First-principles data

- AlBN2 (P3m1, no. 156): PBEsol (remark: without LO-TO splitting) top zone-centre optical mode 1020 cm⁻¹